transition-state theory on rev-vdW-DF2//r²SCAN+rVV10 predicts that the reaction Ru(EtCp)(dmpd) → C14H19Ru* + H* (by C-H scission; Ru(EtCp)(dmpd) = (2,4-dimethylpentadienyl)(ethylcyclopentadienyl)ruthenium) at a full inhibitor layer of acetic acid (bound by AcOH → C2H3O2* + ½ H2; 7.6 per nm²), less one molecule per cell, on bare Ru(0001) slab (1.57 nm² cell, gas at 10 Pa) (remark: not checked against measurements; a product has no bond to the surface, and might desorb; assumes that the H is carried off; with estimated vibrations) has a log10 of the net rate per site in s⁻¹ at 150 °C, for this reaction in the absence of competing ones of -15.8, a log10 of the net rate per site in s⁻¹ at 250 °C, for this reaction in the absence of competing ones of -13.0 and a log10 of the net rate per site in s⁻¹ at 350 °C, for this reaction in the absence of competing ones of -11.0.
transition-state theory on r²SCAN+rVV10 predicts that the reaction acetone → C3H5O* + H* (as an enolate) on OH-terminated amorphous Al$_2$O$_3$ (7.2 OH nm⁻²) (1.11 nm² cell, gas at 10 Pa) (remark: this method missed its lab check on sticking probabilities; a lower path may exist; includes a surface proton's move; one patch of a glass that a learned potential made; other bonds change too; the product can fall back, so it assumes a further step that takes 1 s; the slab has a lower form; with estimated vibrations) has a log10 of the net rate per site in s⁻¹ at 150 °C, for this reaction in the absence of competing ones of -8.7, a log10 of the net rate per site in s⁻¹ at 250 °C, for this reaction in the absence of competing ones of -9.9, a log10 of the net rate per site in s⁻¹ at 350 °C, for this reaction in the absence of competing ones of -10.8 and a log10 of the net rate per site in s⁻¹ at 450 °C, for this reaction in the absence of competing ones of -11.4.
transition-state theory on HSE06-D3(BJ)//r²SCAN+rVV10 gives the reaction F* + HfCl4 → Cl* + HfFCl3 on amorphous Si3N4 with 4.3 F and 4.3 NH per nm² (1.16 nm² cell, gas at 10 Pa) (remark: r2SCAN+rVV10 missed its lab check on sticking probabilities; its edge-sharing tetrahedra may be unusually reactive; one patch of a glass that a learned potential made; the slab has a lower form) a log10 of the net rate per site in s⁻¹ at 150 °C, for this reaction in the absence of competing ones of -1.7, a log10 of the net rate per site in s⁻¹ at 250 °C, for this reaction in the absence of competing ones of -1.4, a log10 of the net rate per site in s⁻¹ at 350 °C, for this reaction in the absence of competing ones of -1.3 and a log10 of the net rate per site in s⁻¹ at 450 °C, for this reaction in the absence of competing ones of -1.2.
transition-state theory on HSE06-D3(BJ)//r²SCAN+rVV10 predicts that the reaction OH* + OctSH → C8H17S* + H2O (OctSH = 1-octanethiol) on SiOCH model surface of methylated a-SiO$_2$ (2.8 Si-CH$_3$/nm², 1.4 OH/nm²) (2.90 nm² cell, gas at 10 Pa) (remark: r2SCAN+rVV10 missed its lab check on sticking probabilities; one patch of a glass that a learned potential made; the slab may have a lower form) has a log10 of the net rate per site in s⁻¹ at 150 °C, for this reaction in the absence of competing ones of -10.9, a log10 of the net rate per site in s⁻¹ at 250 °C, for this reaction in the absence of competing ones of -9.5, a log10 of the net rate per site in s⁻¹ at 350 °C, for this reaction in the absence of competing ones of -8.5 and a log10 of the net rate per site in s⁻¹ at 450 °C, for this reaction in the absence of competing ones of -7.8.
transition-state theory on r²SCAN+rVV10 predicts that the reaction O-H* + HfCp2Me2 → O-Hf(C5H5)Me2* + CpH (HfCp2Me2 = bis(cyclopentadienyl)dimethylhafnium) on OH-terminated amorphous HfO$_2$ (6.7 OH nm⁻²) (1.19 nm² cell, gas at 10 Pa) (remark: this method missed its lab check on sticking probabilities; one patch of a glass that a learned potential made; with estimated vibrations) has a log10 of the net rate per site in s⁻¹ at 150 °C, for this reaction in the absence of competing ones of -3.3, a log10 of the net rate per site in s⁻¹ at 250 °C, for this reaction in the absence of competing ones of -3.1, a log10 of the net rate per site in s⁻¹ at 350 °C, for this reaction in the absence of competing ones of -3.0 and a log10 of the net rate per site in s⁻¹ at 450 °C, for this reaction in the absence of competing ones of -2.9.
transition-state theory on optB88-vdW//r²SCAN+rVV10 gives the reaction HfCl4 → HfCl3* + Cl* at a full inhibitor layer of CF3COOH (bound by CF3COOH → C2O2F3* + ½ H2; 6.1 per nm²), less one molecule per cell, on bare Cu(111) (1.48 nm² cell, gas at 10 Pa) (remark: not checked against measurements; from a constrained structure, not a true saddle; the inhibitors move aside, over an unknown barrier; the product can fall back, so it assumes a further step that takes 1 s; the top may be a constrained point on the way into the layer; with estimated vibrations) a log10 of the net rate per site in s⁻¹ at 150 °C, for this reaction in the absence of competing ones of 1.2, a log10 of the net rate per site in s⁻¹ at 250 °C, for this reaction in the absence of competing ones of -1.3 and a log10 of the net rate per site in s⁻¹ at 350 °C, for this reaction in the absence of competing ones of -3.0.
transition-state theory on optB88-vdW//r²SCAN+rVV10 predicts that the reaction [C5H4N]* + Mo(PhEt)2 → [C5H4N]Mo(PhEt)* + PhEt (Mo(PhEt)2 = bis(ethylbenzene)molybdenum) at a full inhibitor layer of pyridine (bound by pyridine → C5H4N* + ½ H2; 4.7 per nm²), less one molecule per cell, on bare W(110) slab (1.48 nm² cell, gas at 10 Pa) (remark: not checked against measurements; a spectator ligand has slipped on or left its metal; a structure isn't fully relaxed; from a constrained structure, not a true saddle; the top may be a constrained point on the way into the layer; with estimated vibrations) has a log10 of the net rate per site in s⁻¹ at 150 °C, for this reaction in the absence of competing ones of -21.3, a log10 of the net rate per site in s⁻¹ at 250 °C, for this reaction in the absence of competing ones of -17.7 and a log10 of the net rate per site in s⁻¹ at 350 °C, for this reaction in the absence of competing ones of -15.3.
transition-state theory on optB88-vdW//r²SCAN+rVV10 gives the reaction RuCp2 → C10H9Ru* + H* (by C-H scission, with the H going to the surface's N; RuCp2 = bis(cyclopentadienyl)ruthenium) at a full inhibitor layer of ethanol (bound by EtOH → C2H5O* + ½ H2; 6.7 per nm²), less one molecule per cell, on clean TiN(100) (1.78 nm² cell, gas at 10 Pa) (remark: not checked against measurements; a lower path may exist; its electronic state is in doubt; the product can fall back, so it assumes a further step that takes 1 s; with estimated vibrations) a log10 of the net rate per site in s⁻¹ at 150 °C, for this reaction in the absence of competing ones of -30.5, a log10 of the net rate per site in s⁻¹ at 250 °C, for this reaction in the absence of competing ones of -27.0 and a log10 of the net rate per site in s⁻¹ at 350 °C, for this reaction in the absence of competing ones of -24.6.
transition-state theory on optB88-vdW//r²SCAN+rVV10 predicts that the reaction Ru(tmm)(CO)3 → Ru(tmm)(CO)2* + CO* (Ru(tmm)(CO)3 = tricarbonyl(trimethylenemethane)ruthenium) at a full inhibitor layer of aniline (bound by aniline → C6H6N* + ½ H2; 2.6 per nm²) on bare Mo(110) slab (1.54 nm² cell, gas at 10 Pa) (remark: not checked against measurements; from a constrained structure, not a true saddle; the inhibitors move aside, over an unknown barrier; the product can fall back, so it assumes a further step that takes 1 s; the top may be a constrained point on the way into the layer; with estimated vibrations) has a log10 of the net rate per site in s⁻¹ at 150 °C, for this reaction in the absence of competing ones of -13.2, a log10 of the net rate per site in s⁻¹ at 250 °C, for this reaction in the absence of competing ones of -13.7 and a log10 of the net rate per site in s⁻¹ at 350 °C, for this reaction in the absence of competing ones of -14.0.
transition-state theory on optB88-vdW//r²SCAN+rVV10 gives the reaction O-H* + MoCp2H2 → O-MoH2(C5H5)* + CpH (MoCp2H2 = bis(cyclopentadienyl)dihydridomolybdenum) on amorphous TiO2 with 4.1 OH per nm² (1.46 nm² cell, gas at 10 Pa) (remark: r2SCAN+rVV10 missed its lab check on sticking probabilities; a lower path may exist; one patch of a glass that a learned potential made; with estimated vibrations) a log10 of the net rate per site in s⁻¹ at 150 °C, for this reaction in the absence of competing ones of -4.3, a log10 of the net rate per site in s⁻¹ at 250 °C, for this reaction in the absence of competing ones of -1.3, a log10 of the net rate per site in s⁻¹ at 350 °C, for this reaction in the absence of competing ones of -0.9 and a log10 of the net rate per site in s⁻¹ at 450 °C, for this reaction in the absence of competing ones of -1.0.